First-principles data

compound & symmetry & functional & remark & result & expt. \\
\hline
HfRuI6 & P-31m & HLE16 & doubtful & reciprocal of the direction-averaged inverse hole effective mass 7.621 m₀ & - \\
MgCd$_2$ZnSe$_4$ & R3m & AM05+U & - & reciprocal of the direction-averaged inverse hole effective mass 0.281 m₀ & - \\
MgBe$_2$HgTe$_4$ & P$\bar{4}$2m & HSE06 & - & reciprocal of the direction-averaged inverse hole effective mass 0.265 m₀; G$_{Hill}$ 23.65 GPa; E$_{VRH}$ 60.99 GPa; ω$_{max}$(Γ) of the simulation cell 455.6 cm⁻¹; ν$_{VRH}$ 0.289; isotropic aggregate V$_P$ 3.774 km/s & - \\
Bi$_4$S$_3$OCl$_4$ & P3m1 & r²SCAN+rVV10 & - & reciprocal of the direction-averaged inverse hole effective mass 0.781 m₀; G$_{Hill}$ 11.05 GPa; E$_{VRH}$ 28.75 GPa; second-order elastic constant C$_{11}$ 66.52 GPa; second-order elastic constant C$_{12}$ 27.86 GPa & - \\
Ir$_2$BiSbP$_2$ & P2$_1$ & PBEsol & - & reciprocal of the direction-averaged inverse hole effective mass 0.315 m₀; G$_{Hill}$ 93.30 GPa; E$_{VRH}$ 233.4 GPa; ω$_{max}$(Γ) of the simulation cell 469.8 cm⁻¹; E$_{mix}$ (ref. IrSbP and IrBiP, both P21/c) 8.792 meV per atom; ν$_{VRH}$ 0.251 & - \\
ordered PbS$_{0.2}$Te$_{0.8}$ & R3m & r²SCAN+rVV10 & - & reciprocal of the direction-averaged inverse hole effective mass 0.698 m₀ & - \\
Au$_2$Al$_2$SSe$_3$ & C2 & r²SCAN+D3(BJ)-ATM & - & reciprocal of the direction-averaged inverse hole effective mass 1.068 m₀ & - \\
Sc$_4$InAlN$_6$ & C2/m & r2SCAN & - & reciprocal of the direction-averaged inverse hole effective mass 0.535 m₀ & - \\
GaB2NP2 & P3m1 & r2SCAN & - & reciprocal of the direction-averaged inverse hole effective mass 0.362 m₀; G$_{Hill}$ 140.7 GPa; E$_{VRH}$ 330.7 GPa; second-order elastic constant C$_{11}$ 380.7 GPa; second-order elastic constant C$_{12}$ 68.16 GPa & - \\
ordered BaAs$_{0.5}$P$_{3.5}$ & P1 & PBEsol & doubtful & reciprocal of the direction-averaged inverse hole effective mass 0.775 m₀ & - \\
CuAu-type CuGaS$_2$ & - & LDA & - & reciprocal of the direction-averaged inverse hole effective mass 0.291 m₀; G$_{Hill}$ 40.24 GPa; E$_{VRH}$ 106.1 GPa; second-order elastic constant C$_{11}$ 161.9 GPa; second-order elastic constant C$_{12}$ 49.35 GPa & CuGaS2 (chalcopyrite, I-42d): hole mass 0.69 m_e \\
BaSr2ZnTe4 & P2/m & PBEsol & - & reciprocal of the direction-averaged inverse hole effective mass 0.245 m₀ & - \\